Computed values

1. Cmcm YGe3(010) on F-43m GaAs(110): r²SCAN+rVV10 with HSE06 band edges (remark: this method failed a lab check: a barrier's change between two metals on one substrate) Ec − EF at the interface 1.06 eV, EF − Ev at the interface 0.244 eV
2. MoO3(100) [Pnma] deposited on RuAl2(001) [Fddd]: r²SCAN+rVV10 with HSE06 band edges barrier height for holes going from the film to the substrate -3.40 eV, barrier height for electrons going from the substrate to the film -0.791 eV
3. InP/In0.0625Al0.75Ga0.1875As on In0.0625Al0.75Ga0.1875As(110): HSE06 with spin–orbit coupling barrier height for electrons going from the first layer to the second layer 0.390 eV, barrier height for holes going from the first layer to the second layer 0.167 eV, calculated band gap Eg of the first layer 1.39 eV, calculated band gap Eg of the second layer 1.95 eV
4. MgNiSi2 in P21/m, #11: r2SCAN meta-GGA weight gain in the first step of magnesium uptake 34.9 %
5. film of ZrSi2(010) [Cmcm] on Cu(100) [Fm-3m]: r²SCAN+rVV10 work per unit area to separate the interface into two free surfaces 4.22 J m-2, shortest distance across the interface 2.38 Å, contact potential difference (CPD) -0.164 eV
6. P-3m1 SrZn2P2(0001) on P63/mmc MoTe2(0001): r²SCAN+rVV10 work per unit area to separate the interface into two free surfaces 0.381 J m-2, shortest distance across the interface 3.22 Å, interface dipole 0.290 eV
7. Cu2ZnGeS4(110) [I-42m] deposited on PbS(110) [Fm-3m]: r²SCAN+rVV10 with HSE06 band edges barrier height for holes going from the film to the substrate -1.08 eV, barrier height for electrons going from the substrate to the film 0.142 eV
8. NiAs-type TiSb in P63/mmc, #194: r2SCAN meta-GGA (remark: the magnetic order is undecided) maximum local magnetic moment 0.31 μB, saturation magnetization 0.00 T, absolute DOS spin polarization at EF 0.00 %, energy of the lowest non-ferromagnetic order relative to the ferromagnetic state -2 meV per magnetic atom